r2SCAN meta-GGA run on Ti2Ag (No. 139) finished: DOS within ~0.2 eV of EF = 0.594 states/eV per atom, mean Fermi speed = 3.805 10⁵ m/s